Simulation summary

In3AlAs4 (space group P-43m), Ge on As's site, an ordered alloy, with the pure elements as reservoirs by r²SCAN+rVV10 with HSE06 band edges (remark: not checked against measurements) -> ΔH_f (E_F = E_VBM + E_g/2) 1.51 eV, stable charge state q at midgap E_F -1 e
ordered Ga₀.₁₂₅Al₀.₈₇₅N (space group Cm), zinc in an interstitial position (Znᵢ), ordered compound, μ_i set to the pure elements by rev-vdW-DF2 with HSE06 band edges (remark: a lower state may be missing; not checked against measurements) -> ΔH_f (E_F = E_VBM + E_g/2) 5.98 eV, stable charge state q at midgap E_F 2 e
Al1 As1, selenium replacing arsenic (Se_As), Δμ_i = 0 for all elements, relative to the elemental phases by rev-vdW-DF2 with HSE06 band edges (remark: not checked against measurements) -> ΔH_f (E_F = E_VBM + E_g/2) -0.34 eV, stable charge state q at midgap E_F 1 e
inverse spinel Zn₂SnO₄ (space group P4₁22), gold replacing zinc (Au_Zn), Wyckoff 4c, CN = 4 (O), d_avg = 1.99 Å, μ_i = μ_i(elemental phase) by rev-vdW-DF2 with HSE06 band edges (remark: not checked against measurements) -> ΔH_f (E_F = E_VBM + E_g/2) 5.04 eV, stable charge state q at midgap E_F 0.00 e
As2 Se3 (space group C2/m), chlorine replacing selenium (Cl_Se), at the 4i position with 3 As nearest neighbours, average bond length 2.62 Å, with elemental reservoirs by rev-vdW-DF2 with HSE06 band edges (remark: not checked against measurements) -> ΔH_f (E_F = E_VBM + E_g/2) -0.73 eV, stable charge state q at midgap E_F 1 e
In1 P1, zirconium replacing indium (Zr_In), Δμ_i = 0 for all elements, relative to the elemental phases by rev-vdW-DF2 with HSE06 band edges (remark: not checked against measurements) -> ΔH_f (E_F = E_VBM + E_g/2) -0.59 eV, stable charge state q at midgap E_F 1 e
ordered In₀.₁₂₅Al₀.₈₇₅N (space group Cm), potassium replacing indium (K_In), ordered compound, μ_i set to the pure elements by r²SCAN with HSE06 band edges + a polaron self-interaction correction (remark: not converged with the cell's size; not checked against measurements) -> ΔH_f (E_F = E_VBM + E_g/2) 5.43 eV, stable charge state q at midgap E_F -1 e
wurtzite BeO, titanium replacing beryllium (Ti_Be), Δμ_i = 0 for all elements, relative to the elemental phases by r²SCAN with HSE06 band edges (remark: not checked against measurements) -> ΔH_f (E_F = E_VBM + E_g/2) 3.53 eV, stable charge state q at midgap E_F 1 e